DFT results

With DFT (PBE), we obtain for KNa₂Nb₃O₉ in P3m1, trigonal a me* of 0.83 mₑ.
With AM05, we obtain for TiSnO₄ in I4̄m2, tetragonal a cell volume per atom of 13 Å^3/atom.
Calculations on the CaCo₂As₂(101) surface in I4/mmm, tetragonal (3.7-Å-thick slab) with DFT (PBEsol) yield a largest single-site spin moment (m_max) of 0.001 μ_B and a DOS within ~0.2 eV of EF of 0.793 states/eV per atom.
With SevenNet-0+D3(BJ) (machine-learned potential), we obtain for In-site Ge (GeIn) in beta-indium monoselenide in P6₃/mmc, hexagonal (site fraction 1/16) a substitution energy E_sub of 0.5 eV.
With DFT (PBE), we obtain for the rock-salt titanium nitride(001) surface in Fm3̄m, cubic (6.4-Å-thick slab) a γ_surf of 1.2 J/m^2.
With DFT (PBE), we obtain for a neutral Y vacancy (VY) in yttrium tantalate in P2₁, monoclinic (24-atom simulation cell, with respect to the elemental phases) a formation energy E_f of 12.1 eV.
With DFT (r2SCAN), we obtain for Ge-site Ga (GaGe) (next to 6 Co and 3 Ti) in Ti₃Co₃Ge₂Si in P3, trigonal (site fraction 1/6) a DOS within ~0.4 eV of EF of 0.668 states/eV per atom.
Calculations on a nanosheet of ordered AlTe₀.₅Se₀.₅ in R3m, rhombohedral (thickness of 3 layers) with PBE+D3(BJ) (remark: doubtful) yield an electron affinity χ of 4.2 eV.
Calculations on the monoclinic zirconia(010) surface in P2₁/c, monoclinic (5.2-Å-thick slab) with MACE-MPA-0 (machine-learned potential) (remark: doubtful: the cell's symmetry or starting geometry may have kept it from a lower structure) yield a γ_surf of 2.1 J/m^2. Experimentally, ZrO2 (monoclinic, P21/c) has a mean surface energy of 3.4 J/m² (surface enthalpy, anhydrous surface, averaged over facets, calorimetry on nanoparticles).
With DFT (PBE), we obtain for the HfMoCN(112̄0) surface in P3m1, trigonal (7.5-Å-thick slab) a DOS within ~0.2 eV of EF of 0.566 states/eV per atom.
With DFT (PBEsol), we obtain for Sn-site Bi (BiSn) in Na₃Sn in I4/mmm, tetragonal (site fraction 1/8) a cell length a of 4.862 Å, a lattice parameter c of 9.301 Å, an average distance from the dopant site to its 12 nearest neighbors of 3.393 Å and a per-atom volume change ΔV/V0 of 0.293 %.
With DFT (PBEsol), we obtain for B20 manganese monosilicide a DOS within ~0.2 eV of EF of 0.673 states/eV per atom, a spin polarization around the Fermi energy of -38.55 % and a largest single-site spin moment (m_max) of 0.924 μ_B. When it is measured, the ordered moment is 0.4 μB (B20, for Mn, approximate, low-temperature helical phase).
Calculations on the MgZn2-type HfAl₂(101̄0) surface (9.0-Å-thick slab) with DFT (PBE) yield a DOS within ~0.2 eV of EF of 0.478 states/eV per atom.
With PET-OMat-S (machine-learned potential), we obtain for Hf4PtCd in C2/m a bulk modulus B0 of 125 GPa.
Calculations on a sheet of Bi2InSbTe6 in Cm (1 layer) with hybrid DFT (HSE06) (remark: doubtful) yield an ionisation energy of 5.4 eV.
Calculations on a neutral C vacancy (VC) in HfZr₃CN₃ in Amm2, orthorhombic (32-atom simulation cell, with respect to the elemental phases) with DFT (PBEsol) yield a formation energy E_f of 1.8 eV.